{"compound": "underdense amorphous InGaZnO4 of density 5.53 g/cm³", "system": "O atom (bonded to 1 Ga and 3 Zn; 3.64 Å from the defect) at an O vacancy (charge 0; the missing O was bonded to 1 Ga and 2 Zn; nearest metals Zn at 1.7 Å, Ga at 1.9 Å, Zn at 2.5 Å, Zn at 3.3 Å and Ga at 3.8 Å)", "method": "LAK on r²SCAN geometries", "remark": "such values missed their lab check; a learned potential made the glass; it may ionize in a larger cell", "¹⁷O quadrupole coupling C_Q (eQV_zz/h) [MHz]": 1.93}